We ran ωB97M-V//r2SCAN+rVV10 with a CCSD(T) cluster correction on the etch step (*O)3SiF + F(g) → (*O)2SiF2 + *O• (F• breaking the Si-O back bond, from the Si side) on α-cristobalite SiO2(101), θ(F) = 4.9 nm⁻² (1.63 nm² cell) (remark: not checked against measurements) and found that its initial-state adsorption energy E_ads (negative values indicate binding) is 0.05 eV and its reaction energy with the separated reactants as the zero of energy is -0.74 eV.
When the etch step (*Si)SiF3 + HF(g) → *SiH + SiF4(g) (HF breaking the last Si-Si back bond; once the site has reacted with 2 F2) on mono-F-terminated Si(111), one F per top-layer Si (1.15 nm² cell) is calculated with ωB97M-V//r2SCAN+rVV10 (remark: not checked against measurements; an adsorbed atom starts beneath the surface), the initial-state adsorption energy E_ads (negative values indicate binding) is -0.27 eV, the net reaction energy including product desorption, relative to the separated reactants is -1.94 eV, the reaction energy before product desorption, relative to the separated reactants is -2.26 eV and the E_des(product) is 0.32 eV.